{"compound": "marcasite-type ruthenium diarsenide", "space_group": "Pnnm", "method": "HSE06", "theoretical band gap [eV]": 0.9, "experimental value": "optical gap 0.8 eV (powder, 295 K, approximate, diffuse reflectance)"}
{"compound": "triclinic Cu6Zn2Ge", "space_group": "P-1", "method": "r2SCAN", "net magnetic moment [μB per atom]": 0.0}
{"compound": "monoclinic Na3Sn4S8", "space_group": "P2/m", "method": "r2SCAN+rVV10", "spin polarisation of the current, negative for the minority spin [%]": 0.00, "root-mean-square Fermi velocity [10⁵ m/s]": 3.54, "lowest plasma frequency of any direction [eV]": 0.63, "resistivity times mean free path [10⁻¹⁶ Ω m²]": 71.0, "resistivity times mean free path, along the best axis [10⁻¹⁶ Ω m²]": 29.4, "resistivity times mean free path, along the worst axis [10⁻¹⁶ Ω m²]": 379.6}
{"compound": "tetragonal CdZnGe2As4", "space_group": "I-4", "method": "vdW-DF-cx", "density [g/cm³]": 5.43, "energy above competing phases [meV/atom]": 8, "states at Fermi level [per eV per atom]": 0.00}
{"compound": "triclinic Ge8Se7S", "space_group": "P-1", "method": "r2SCAN+rVV10", "lowest optical vibration at Γ [cm⁻¹]": 35, "highest vibration at Γ, with the longitudinal shift [cm⁻¹]": 291, "mean frequency of the polar vibrations [cm⁻¹]": 160}
{"compound": "BiGaTeO6", "space_group": "P312", "method": "r2SCAN", "shear modulus [GPa]": 68, "Young's modulus [GPa]": 178}
{"compound": "tetragonal Ta4Mo", "space_group": "I4/mmm", "system": "spin-orbit: if heavy", "method": "Eliashberg theory (on r2SCAN's linear response, with PBEsol's spin-orbit correction)", "superconducting temperature by isotropic Eliashberg theory [K]": 6.2, "superconducting temperature by anisotropic Eliashberg theory in r2SCAN, with any correction for spin-orbit coupling [K]": 6.6, "electron-phonon coupling λ": 0.87, "logarithmic mean energy of the phonons that couple in r2SCAN, with any correction for spin-orbit coupling [meV]": 12.4, "Sommerfeld coefficient γ in r2SCAN, with any correction for spin-orbit coupling [mJ/(mol K²)]": 25.41, "London penetration depth without defects in r2SCAN, with any correction for spin-orbit coupling [nm]": 37}
{"compound": "orthorhombic CaMgCu10", "space_group": "Pmmm", "method": "r2SCAN", "volume [Å³ per atom]": 14}
{"compound": "tetragonal InGaN2", "space_group": "I-42d", "method": "HSE06+D3", "volume [Å³ per atom]": 13}
{"compound": "tetragonal MgCdZn2Te4", "space_group": "I-4", "system": "temperature: 300", "method": "r2SCAN+rVV10", "lattice thermal conductivity along c at 300 K by the Boltzmann equation in r2SCAN [W/(m K)]": 6.56}
{"compound": "galena (PbS)", "space_group": "Fm-3m", "method": "G0W0@r2SCAN (with r2SCAN's spin-orbit coupling added)", "theoretical least direct gap by G0W0 with spin-orbit coupling [eV]": 0.42, "theoretical excess of the least direct gap over the band gap by G0W0 with spin-orbit coupling [eV]": 0.00}
{"compound": "tetragonal YCu2Ge2", "space_group": "I4/mmm", "method": "r2SCAN+rVV10", "highest plasma frequency of any direction [eV]": 4.92, "difference between the highest and the lowest plasma frequency [eV]": 0.51}
{"compound": "β′-AgZn", "method": "isotropic Eliashberg theory in r2SCAN", "superconducting temperature by isotropic Eliashberg theory in r2SCAN, with any correction for spin-orbit coupling [K]": 0.1}
{"compound": "hexagonal ZnSe (zinc monoselenide)", "space_group": "P6_222", "method": "r2SCAN+D3", "remark": "with a line 73% as strong at 231 cm⁻¹", "strongest Raman line above 50 cm⁻¹ [cm⁻¹]": 169}
{"compound": "triclinic CaCu2V2O8", "space_group": "P-1", "method": "r2SCAN+U", "largest atomic moment [μB]": 0.71, "magnetisation [T]": 0.00, "lead of parallel spins over the best other order [meV per magnetic atom]": -7}
{"compound": "orthorhombic SbAsSe3", "space_group": "Pnma", "method": "HSE06+D3", "theoretical band gap [eV]": 1.3}